First-principles data

| crystal | space group | system | functional | work function φ [eV] |
|---|---|---|---|---|
| SnTi₂N(11-20) surface | R3m | film thickness 4.6 Å | HSE | 3.48 |
| Al₂Ag₂Sr(110) surface | P4/nmm | film thickness 6.6 Å | GGA-PBEsol | 3.52 |
| ordered Zr₀.₂₅Ti₀.₇₅N(100) surface | I4/mmm | film thickness 10.8 Å | EV93 | 2.01 |
| ordered Ba₀.₅Sr₁.₅Zn(110) surface | P4mm | film thickness 5.5 Å | r2SCAN+SOC | 2.59 |